Computed values

| Crystal | Case | Functional | Remark | Result |
|---|---|---|---|---|
| the reaction CH3C(CH2)(CH3)N* → CH3C(CH2)CH3* + N* on Si-terminated tetragonal MoSi2(112) | - | harmonic transition-state theory on rev-vdW-DF2 | this method missed its lab check on barriers; the surface itself rearranges | log₁₀ of the forward rate constant kf (s⁻¹) at 200 °C 5.9; log₁₀ of the forward rate constant kf (s⁻¹) at 300 °C 7.4; log₁₀ of the forward rate constant kf (s⁻¹) at 400 °C 8.4; log10 of the backward rate constant in site⁻¹ s⁻¹ at 300 °C and unit coverages 8.1 |
| protonation of adsorbed acac by H₂O* to form Hacac* and OH* on Ru(10-15) | Hacac: acetylacetone (enol), acac: acetylacetonate | harmonic transition-state theory on r²SCAN+rVV10//rev-vdW-DF2 | the same calculation in rev-vdW-DF2 missed its lab check on barriers | common logarithm of the rate constant of the forward reaction in s⁻¹ per site, at 200 °C and unit coverages 6.9; common logarithm of the rate constant of the forward reaction in s⁻¹ per site, at 300 °C and unit coverages 7.7; common logarithm of the rate constant of the forward reaction in s⁻¹ per site, at 400 °C and unit coverages 8.2; log10 of the backward rate constant in site⁻¹ s⁻¹ at 300 °C and unit coverages 6.8 |
| reaction RhCp(CO)2* → Rh(CO)2* + (Cp)* on Rh(111) precovered with 1.9 (Cp) per nm² | 1.57 nm² cell | harmonic transition-state theory on r²SCAN+rVV10//rev-vdW-DF2 | the same calculation in rev-vdW-DF2 missed its lab check on clean surfaces' barriers; DFT didn't follow the whole path; the slab's lower magnetic state isn't used; may be too fast, as any rise to the separated fragments isn't counted | log₁₀ of the forward rate constant kf (s⁻¹) at 200 °C 3.9; log₁₀ of the forward rate constant kf (s⁻¹) at 300 °C 5.3; log₁₀ of the forward rate constant kf (s⁻¹) at 400 °C 6.3; log10(reaction probability per collision from the gas) at 300 °C, site blocking by the layer ignored 0.0 |
| decomposition of adsorbed Co(CO)₃ to adsorbed Co(CO)₂ and adsorbed CO on the Co(0001) surface | - | harmonic transition-state theory on RPBE//rev-vdW-DF2 | a ligand is bound by another atom than usual; the program warned about an electronic state | log₁₀ of the forward rate constant kf (s⁻¹) at 200 °C 9.3; log₁₀ of the forward rate constant kf (s⁻¹) at 300 °C 9.9; log₁₀ of the forward rate constant kf (s⁻¹) at 400 °C 10.2 |
| splitting of Al(CH₃)₃I* into Al(CH₃)₂I* and CH₃* on Al-terminated γ-TiAl(110) | - | harmonic transition-state theory on r²SCAN+rVV10//rev-vdW-DF2 | the same calculation in rev-vdW-DF2 missed its lab check on barriers; only an estimate, as no saddle converged; the slab's lower magnetic state isn't used; a reactant or product has no intact minimum; further bonds break past the saddle | log₁₀ of the forward rate constant kf (s⁻¹) at 200 °C 7.7; log₁₀ of the forward rate constant kf (s⁻¹) at 300 °C 8.7; log₁₀ of the forward rate constant kf (s⁻¹) at 400 °C 9.3 |
| the reaction Al(CH3)3Cl* + WCl5* → Al(CH3)2Cl* + W(CH3)Cl5* on W(110) | - | harmonic transition-state theory on RPBE//rev-vdW-DF2 | a bond is so stretched that an adsorbate may be little more than its pieces; the path may not begin at the reactant's pose; only an estimate, as no saddle converged | common logarithm of the rate constant of the forward reaction in s⁻¹ per site, at 200 °C and unit coverages -14.6; common logarithm of the rate constant of the forward reaction in s⁻¹ per site, at 300 °C and unit coverages -9.7; common logarithm of the rate constant of the forward reaction in s⁻¹ per site, at 400 °C and unit coverages -6.2 |
| dissociation of adsorbed Ni(CO) into Ni* and CO* on Ni(111) | - | harmonic transition-state theory on rev-vdW-DF2 | this method missed its lab check on barriers; the saddle has no imaginary mode on a rigid slab | log₁₀ of the forward rate constant kf (s⁻¹) at 200 °C 11.7; log₁₀ of the forward rate constant kf (s⁻¹) at 300 °C 11.9; log₁₀ of the forward rate constant kf (s⁻¹) at 400 °C 12.0; log10 of the backward rate constant in site⁻¹ s⁻¹ at 300 °C and unit coverages 11.4 |
| surface reaction COOH(a) → CO(a) + OH(a) on (Sc,Si)-terminated ScSi(010) in the c < a < b axis convention | - | harmonic transition-state theory on RPBE//rev-vdW-DF2 | the program warned about an electronic state; the saddle is mainly another motion than the bond's breaking | log₁₀ of the forward rate constant kf (s⁻¹) at 200 °C 9.5; log₁₀ of the forward rate constant kf (s⁻¹) at 300 °C 10.2; log₁₀ of the forward rate constant kf (s⁻¹) at 400 °C 10.6; log10 of the backward rate constant in site⁻¹ s⁻¹ at 300 °C and unit coverages -0.3 |
| reaction RuCl(CO)₂* → Ru(CO)₂* + Cl* on Ru/Si-terminated CsCl-type RuSi(110) | - | harmonic transition-state theory on rev-vdW-DF2 | this method missed its lab check on barriers; the saddle is mainly another motion than the bond's breaking | log₁₀ of the forward rate constant kf (s⁻¹) at 200 °C 9.3; log₁₀ of the forward rate constant kf (s⁻¹) at 300 °C 9.9; log₁₀ of the forward rate constant kf (s⁻¹) at 400 °C 10.4; log10 of the backward rate constant in site⁻¹ s⁻¹ at 300 °C and unit coverages 12.0 |
| surface reaction MoO(OH)Br₂(ads) + H(ads) → MoOBr₂(ads) + H₂O(ads) on Mo(321) | - | harmonic transition-state theory on rev-vdW-DF2 | this method missed its lab check on barriers; only an estimate, as no saddle converged; further bonds break past the saddle | common logarithm of the rate constant of the forward reaction in s⁻¹ per site, at 200 °C and unit coverages -0.2; common logarithm of the rate constant of the forward reaction in s⁻¹ per site, at 300 °C and unit coverages 2.4; common logarithm of the rate constant of the forward reaction in s⁻¹ per site, at 400 °C and unit coverages 4.2 |
| the reaction Mo((CH3)3CN)2(N(CH3)2)(NH)* → Mo((CH3)3CN)2(HN(CH3)2)N* on Mo/N-terminated β-Mo2N(001) | - | harmonic transition-state theory on optB88-vdW//rev-vdW-DF2 | the same calculation in rev-vdW-DF2 missed its lab check on barriers; the program warned about an electronic state; a much lower path may exist | log₁₀ of the forward rate constant kf (s⁻¹) at 200 °C -8.2; log₁₀ of the forward rate constant kf (s⁻¹) at 300 °C -4.4; log₁₀ of the forward rate constant kf (s⁻¹) at 400 °C -1.7; log10 of the reverse rate constant in s⁻¹ at 300 °C 7.0 |
| ligand loss from Mo(N(CH₃)₂)3* to give Mo(N(CH₃)₂)2* and N(CH₃)₂* on silicon-terminated Mo₃Si(110) | - | harmonic transition-state theory on rev-vdW-DF2 | this method missed its lab check on barriers | log₁₀ of the forward rate constant kf (s⁻¹) at 200 °C 8.9; log₁₀ of the forward rate constant kf (s⁻¹) at 300 °C 9.7; log₁₀ of the forward rate constant kf (s⁻¹) at 400 °C 10.2; log10 of the backward rate constant in site⁻¹ s⁻¹ at 300 °C and unit coverages 5.3 |
| the reaction CH2CN* → CH2* + CN* on Ni-terminated δ-Ni2Si(100) (axes b < a < c) | - | harmonic transition-state theory on optB88-vdW//rev-vdW-DF2 | the same calculation in rev-vdW-DF2 missed its lab check on barriers | log₁₀ of the forward rate constant kf (s⁻¹) at 200 °C 0.9; log₁₀ of the forward rate constant kf (s⁻¹) at 300 °C 2.9; log₁₀ of the forward rate constant kf (s⁻¹) at 400 °C 4.3; log10 of the backward rate constant in site⁻¹ s⁻¹ at 300 °C and unit coverages 6.0 |
| the reaction PH3* → PH2* + H* on Si-terminated IrSi(011) (axes b < a < c) | - | harmonic transition-state theory on rev-vdW-DF2 | this method missed its lab check on barriers; the saddle has no imaginary mode on a rigid slab | log₁₀ of the forward rate constant kf (s⁻¹) at 200 °C 10.1; log₁₀ of the forward rate constant kf (s⁻¹) at 300 °C 10.5; log₁₀ of the forward rate constant kf (s⁻¹) at 400 °C 10.8; log10 of the backward rate constant in site⁻¹ s⁻¹ at 300 °C and unit coverages 5.0; log10 of the reaction probability per gas-surface collision at 300 °C 0.0 |
| the reaction Rh(CH2CCH2)* → Rh* + CH2CCH2* on Si-terminated MnP-type RhSi(011) (axes b < a < c) | - | harmonic transition-state theory on RPBE//rev-vdW-DF2 | a much lower path may exist | log₁₀ of the forward rate constant kf (s⁻¹) at 200 °C 1.1; log₁₀ of the forward rate constant kf (s⁻¹) at 300 °C 3.3; log₁₀ of the forward rate constant kf (s⁻¹) at 400 °C 4.8; log10 of the backward rate constant in site⁻¹ s⁻¹ at 300 °C and unit coverages 7.5 |
| the reaction CH2N* → HCN* + H* on Al/Rh-terminated RhAl(110) | - | harmonic transition-state theory on r²SCAN+rVV10//rev-vdW-DF2 | the same calculation in rev-vdW-DF2 missed its lab check on barriers | log₁₀ of the forward rate constant kf (s⁻¹) at 200 °C 2.9; log₁₀ of the forward rate constant kf (s⁻¹) at 300 °C 4.7; log₁₀ of the forward rate constant kf (s⁻¹) at 400 °C 6.0; log10 of the backward rate constant in site⁻¹ s⁻¹ at 300 °C and unit coverages 3.9 |
| bond-breaking step that turns adsorbed CH₂CCCHCHC into adsorbed CHCCCHCHC plus hydrogen adatom on Ni/Si-terminated NiSi(111) | - | harmonic transition-state theory on RPBE//rev-vdW-DF2 | - | log₁₀ of the forward rate constant kf (s⁻¹) at 200 °C -1.0; log₁₀ of the forward rate constant kf (s⁻¹) at 300 °C 1.5; log₁₀ of the forward rate constant kf (s⁻¹) at 400 °C 3.2; log10 of the backward rate constant in site⁻¹ s⁻¹ at 300 °C and unit coverages 2.2 |
| bond-breaking step that turns adsorbed CH₂CHCC into adsorbed CHCHCC plus hydrogen adatom on Al/Ir-terminated IrAl(110) | - | harmonic transition-state theory on rev-vdW-DF2 | this method missed its lab check on barriers | log₁₀ of the forward rate constant kf (s⁻¹) at 200 °C 9.8; log₁₀ of the forward rate constant kf (s⁻¹) at 300 °C 10.5; log₁₀ of the forward rate constant kf (s⁻¹) at 400 °C 11.0; log10 of the backward rate constant in site⁻¹ s⁻¹ at 300 °C and unit coverages 5.9 |
| the reaction Si2H6* + F* → SiH3SiH2* + HF* on Ir(111) precovered with 11.6 F per nm² | 1.03 nm² cell | harmonic transition-state theory on r²SCAN+rVV10//rev-vdW-DF2 | the same calculation in rev-vdW-DF2 missed its lab check on clean surfaces' barriers; a pose with a barely broken bond is lower; an adsorbate has partly split; an adsorbed state may be short-lived; it may split as it lands; only an estimate, as no saddle converged; may be too fast, as any rise to the separated fragments isn't counted | common logarithm of the rate constant of the forward reaction in s⁻¹ per site, at 200 °C and unit coverages 8.1; common logarithm of the rate constant of the forward reaction in s⁻¹ per site, at 300 °C and unit coverages 8.9; common logarithm of the rate constant of the forward reaction in s⁻¹ per site, at 400 °C and unit coverages 9.5 |
| cleavage of bromine from surface-bound SiBr₂, with SiBr and Br both staying adsorbed, on C54-TiSi₂(111) terminated by silicon | - | harmonic transition-state theory on rev-vdW-DF2 | this method missed its lab check on barriers | log₁₀ of the forward rate constant kf (s⁻¹) at 200 °C 7.5; log₁₀ of the forward rate constant kf (s⁻¹) at 300 °C 8.4; log₁₀ of the forward rate constant kf (s⁻¹) at 400 °C 9.1; log10 of the backward rate constant in site⁻¹ s⁻¹ at 300 °C and unit coverages 8.2; log10 of the reaction probability per gas-surface collision at 300 °C 0.0 |
| bond-breaking step that turns adsorbed CHCC into adsorbed CCC plus hydrogen adatom on Al/Co-terminated CoAl(110) | - | harmonic transition-state theory on RPBE//rev-vdW-DF2 | the program warned about an electronic state | log₁₀ of the forward rate constant kf (s⁻¹) at 200 °C 7.1; log₁₀ of the forward rate constant kf (s⁻¹) at 300 °C 8.1; log₁₀ of the forward rate constant kf (s⁻¹) at 400 °C 8.9; log10 of the backward rate constant in site⁻¹ s⁻¹ at 300 °C and unit coverages 5.5 |
| decomposition of surface-bound CHNH to surface-bound CH and NH on aluminum-terminated Al₃Ti(110) | - | harmonic transition-state theory on r²SCAN+rVV10//rev-vdW-DF2 | the same calculation in rev-vdW-DF2 missed its lab check on barriers | log₁₀ of the forward rate constant kf (s⁻¹) at 200 °C 8.7; log₁₀ of the forward rate constant kf (s⁻¹) at 300 °C 9.5; log₁₀ of the forward rate constant kf (s⁻¹) at 400 °C 10.1; log10 of the backward rate constant in site⁻¹ s⁻¹ at 300 °C and unit coverages -2.3 |
| the reaction Ta(C2H4)(CH3)3Cl* → Ta(CH3)3Cl* + C2H4* on Al-terminated Al3Ta(110) | - | harmonic transition-state theory on r²SCAN+rVV10//rev-vdW-DF2 | the same calculation in rev-vdW-DF2 missed its lab check on barriers; a lower path, on which other bonds change too, may exist | log₁₀ of the forward rate constant kf (s⁻¹) at 200 °C -2.6; log₁₀ of the forward rate constant kf (s⁻¹) at 300 °C 0.5; log₁₀ of the forward rate constant kf (s⁻¹) at 400 °C 2.7; log10 of the backward rate constant in site⁻¹ s⁻¹ at 300 °C and unit coverages -4.3 |
| breakdown of Ti(NH₂)F₄ already adsorbed on N/Ti-terminated TiN(100) into TiF₄* and NH₂* | - | harmonic transition-state theory on optB88-vdW//rev-vdW-DF2 | the same calculation in rev-vdW-DF2 missed its lab check on barriers | log₁₀ of the forward rate constant kf (s⁻¹) at 200 °C -0.2; log₁₀ of the forward rate constant kf (s⁻¹) at 300 °C 2.1; log₁₀ of the forward rate constant kf (s⁻¹) at 400 °C 3.7; log10 of the backward rate constant in site⁻¹ s⁻¹ at 300 °C and unit coverages 5.4 |